Cs2Hg2Br2I3Cl (Pm) by GGA-PBEsol → calculated smallest direct gap 2.058 eV
B1 Cd1 Cl2 Cs1 O3 Zn1 (R3) by WC → calculated smallest direct gap 3.706 eV
Cd1 O7 Si2 Zr1 (C2) by ωB97X → calculated smallest direct gap 10.70 eV
post-perovskite Ga2O3 by PBE0@PBE → calculated smallest direct gap 3.835 eV [experimental value: Ga2O3 (β, monoclinic, C2/m): smallest direct gap = 4.76 eV]